Computed values

Formula; Space group; Case; Functional; Remark; Density of electronic states g(E) within roughly 0.2 eV on either side of the Fermi level [states/eV per atom]
Ni₂GaAs; No. 31; -; DFT-PBE; -; 0.359
ordered NbAs₀.₅P₀.₅; No. 44; -; DFT-PBE; doubtful; 0.182
ruthenium (Ru); -; (10-10) film, about 7 Å thick, with Pt for the outermost Ru; DFT-PBE; doubtful; 1.209
rock-salt zirconium nitride; -; (001) face, 18.2 Å film; DFT (LDA); -; 0.313